{"compound": "NbTa2C3", "space_group": "Immm", "method": "DFT (r2SCAN)", "volume [Å^3/atom]": 11.2}
{"compound": "Cd2Ca", "space_group": "Imma", "method": "DFT (r2SCAN)", "volume [Å^3/atom]": 26.1}